{"formula": "K-Au compound KAu5", "sg": "P6/mmm, hexagonal", "xc": "r2SCAN", "theoretical band gap [eV]": 0.0}
{"formula": "dysprosium iron oxide (Dy3FeO6)", "sg": "Cmc21, orthorhombic", "xc": "r2SCAN+U", "remark": "4f levels left out", "theoretical band gap [eV]": 3.1}
{"formula": "serpentine Ni3Ge2O5(OH)4", "sg": "P31m, trigonal", "xc": "HSE06", "theoretical band gap [eV]": 3.1}
{"formula": "KNaSb2O4", "sg": "C2, monoclinic", "xc": "HSE06", "theoretical band gap [eV]": 3.0}
{"formula": "thallium osmium chloride (TlOsCl5)", "sg": "P-1, triclinic", "xc": "HSE06", "theoretical band gap [eV]": 1.4}
{"formula": "orthorhombic YF3", "sg": "Pnma, orthorhombic", "xc": "GW (G₀W₀@r2SCAN)", "theoretical band gap [eV]": 12.3}
{"formula": "La3Sb2S", "sg": "Fddd, orthorhombic", "xc": "r2SCAN+rVV10", "theoretical band gap [eV]": 0.0}
{"formula": "UO2(IO3)2", "sg": "P21/c, monoclinic", "xc": "HSE06", "theoretical band gap [eV]": 4.2}
{"formula": "Sn2P3O10", "sg": "P21/m", "xc": "HSE06", "theoretical band gap [eV]": 0.0}
{"formula": "SbSeF", "sg": "P3m1, trigonal", "xc": "r2SCAN+rVV10", "theoretical band gap [eV]": 0.9}
{"formula": "MnPd3Sn", "sg": "C2/c", "xc": "r2SCAN", "theoretical band gap [eV]": 0.0}
{"formula": "RbHgPdF6", "sg": "C2", "xc": "HSE06", "theoretical band gap [eV]": 3.1}
{"formula": "Ni2Rh4Zn", "sg": "C2/m", "xc": "r2SCAN", "theoretical band gap [eV]": 0.0}
{"formula": "ZnMnTi(PO4)3", "sg": "Cc, monoclinic", "xc": "HSE06", "theoretical band gap [eV]": 2.8}
{"formula": "copper protactinium sulfide (CuPaS3)", "sg": "Cmcm, orthorhombic", "xc": "HSE06", "theoretical band gap [eV]": 0.9}
{"formula": "La6Si2Te3Se", "sg": "C2/m, monoclinic", "xc": "HSE06", "theoretical band gap [eV]": 0.0}
{"formula": "La2H4Se", "sg": "R-3m, rhombohedral", "xc": "r2SCAN", "theoretical band gap [eV]": 2.5}
{"formula": "manganese plutonium iodide (MnPuI6)", "sg": "P-31m, trigonal", "xc": "HSE06", "theoretical band gap [eV]": 1.1}
{"formula": "Rb2Tl2CdF6", "sg": "C2/m", "xc": "HSE06", "theoretical band gap [eV]": 4.8}
{"formula": "AcPO4", "sg": "P21/c, monoclinic", "xc": "HSE06", "theoretical band gap [eV]": 7.5}
{"formula": "sodium lithium plutonium iodide (Na2LiPuI6)", "sg": "R3, rhombohedral", "xc": "HSE06", "theoretical band gap [eV]": 2.7}
{"formula": "Ba-La-Cu compound BaLaCu10", "sg": "Pmmm, orthorhombic", "xc": "r2SCAN", "theoretical band gap [eV]": 0.0}
{"formula": "rubidium sodium molybdenum fluoride (RbNaMoF6)", "sg": "P-31c, trigonal", "xc": "HSE06", "theoretical band gap [eV]": 2.3}
{"formula": "C13H12N2O2", "sg": "Cc", "xc": "r2SCAN+rVV10", "theoretical band gap [eV]": 3.0}